Simulation summary

crystal, case, theory, remark, result
a-GeSe, "reaction Ge-Ge + CH3OH → Ge-OCH3 + H-Ge of one molecule with one Ge-Ge bond, bond length 2.52 Å, site chosen for a low transition state and low product, attacked atom Ge (3 Se, 1 Ge), leaving atom Ge (2 Se, 2 Ge, at 96°, 102° and 140° to the bond)", transition-state theory on r2SCAN+rVV10, not checked against measurements; a learned potential made the glass; other bonds change too; a higher saddle may lie on the way; no tunnelling or back reaction, "log₁₀(k0/s⁻¹) at 25 °C, with the zero-point term absorbed into the prefactor k0 15.2; log₁₀ of the elementary-step rate constant in s⁻¹ once the molecule has reached the bond, at 400 °C 4.4; common logarithm of the rate per bond in s⁻¹ at sorption equilibrium with 1 bar of gas at 400 °C -4.6; log₁₀(k0/s⁻¹) at 400 °C, with the zero-point term absorbed into the prefactor k0 13.9; log₁₀ of the elementary-step rate constant in s⁻¹ once the molecule has reached the bond, at 900 °C 8.0; common logarithm of the rate per bond in s⁻¹ at sorption equilibrium with 1 bar of gas at 900 °C -0.7"
a-ZrSiO4, "reaction Si-O + H2 → Si-H + H-O of one molecule with one Si-O bond, single site picked for low TS energy, d(Si–O) = 1.61 Å, attacked Si coordination 4 O, leaving O coordination 1 Si + 1 Zr, ∠Si–O–Zr = 126°", transition-state theory on r2SCAN+rVV10, "not checked against measurements; a learned potential made the glass; other bonds change too; rough, as the saddle's unstable mode wasn't resolved; the attacked bond doesn't fully break; no tunnelling or back reaction", "log₁₀(k0/s⁻¹) at 25 °C, with the zero-point term absorbed into the prefactor k0 9.8; log₁₀(k0/s⁻¹) at 400 °C, with the zero-point term absorbed into the prefactor k0 10.4; log₁₀(k0/s⁻¹) at 900 °C, with the zero-point term absorbed into the prefactor k0 10.5"
normal-density amorphous SiO2 generated by bond switching, "reaction Si-O + HCl → Si-Cl + H-O of one molecule with one Si-O bond, one typical bond, r = 1.61 Å, θ(Si–O–Si) = 146°, nearest neighbors of attacked Si: 4 O, of leaving O: 2 Si", transition-state theory on r2SCAN+rVV10, not checked against measurements; the glass is a bond-switching model; the attacked bond doesn't fully break; no tunnelling or back reaction, "log₁₀(k0/s⁻¹) at 900 °C, with the zero-point term absorbed into the prefactor k0 12.3"
amorphous SiOCN with 11 at.% H (Si40O40N18C10H14 model), "reaction Si-C + H2S → Si-SH + H-C of one molecule with one Si-C bond, a 1.98-Å bond chosen so that both the transition state and the product are low in energy, with 2 O, 1 N and 1 C on the attacked Si and 2 H and 2 Si on the leaving C at 97°, 109° and 140° to the bond", transition-state theory on r2SCAN+rVV10, not checked against measurements; the glass is a bond-switching model; no tunnelling or back reaction, "log₁₀(k0/s⁻¹) at 25 °C, with the zero-point term absorbed into the prefactor k0 13.4; log₁₀ of the elementary-step rate constant in s⁻¹ once the molecule has reached the bond, at 400 °C 4.7; log₁₀(k0/s⁻¹) at 400 °C, with the zero-point term absorbed into the prefactor k0 12.5; log₁₀ of the elementary-step rate constant in s⁻¹ once the molecule has reached the bond, at 900 °C 7.8; log₁₀(k0/s⁻¹) at 900 °C, with the zero-point term absorbed into the prefactor k0 12.2"